PtSeS (P3m1), at 600 K / r2SCAN+rVV10 / phonon thermal conductivity in the a direction inside one 100 nm grain 22 W/(m K) / κ_L along b in a single 100 nm grain 22 W/(m K) / lattice thermal conductivity along the c axis within a single 100 nm grain 1.0 W/(m K)
YScO2Te (#11), p-type conduction / HSE06 with spin–orbit coupling / Seebeck coefficient α for a doping density of 1e+18/cm³ at 300 K 489 μV K⁻¹ / Seebeck coefficient α for a doping density of 1e+19/cm³ at 300 K 295 μV K⁻¹ / Seebeck coefficient α for a doping density of 1e+20/cm³ at 300 K 129 μV K⁻¹ / Seebeck coefficient α for a doping density of 1e+21/cm³ at 300 K 24 μV K⁻¹
ZnSb2F12 (P-1), electrons / r2SCAN with spin–orbit coupling / Seebeck coefficient α for a doping density of 1e+18/cm³ at 900 K -587 μV K⁻¹ / Seebeck coefficient α for a doping density of 1e+19/cm³ at 900 K -390 μV K⁻¹ / Seebeck coefficient α for a doping density of 1e+20/cm³ at 900 K -200 μV K⁻¹ / Seebeck coefficient α for a doping density of 1e+21/cm³ at 900 K -58 μV K⁻¹
TlLu(CO3)2 (#15) / r²SCAN / average phonon frequency of the Tl atoms 48 cm⁻¹ / average phonon frequency of the Lu atoms 128 cm⁻¹ / average phonon frequency of the C atoms 1006 cm⁻¹ / average phonon frequency of the O atoms 490 cm⁻¹